Computed values

LDA run on HfTiSi2 (Cmmm) finished: enthalpy of formation = -0.56 eV atom⁻¹
PBEsol run on Li2AuAgCd4 (R3m) finished: N(E) within ~0.2 eV of EF = 0.278 states/eV per atom
PET-OMat-S (machine-learned potential) run on CaHfNi10 (P6/mmm) (remark: without LO-TO splitting) finished: highest-frequency Γ mode without LO–TO splitting = 372 cm-1
PBE run on HfTiV2O8 (C222), -1% biaxial strain in the (010) plane finished: N(E) within ~0.4 eV of EF = 0.414 states/eV per atom, spin polarisation of the electronic states near the Fermi level = 94.58 %, maximum local spin moment = 0.987 μB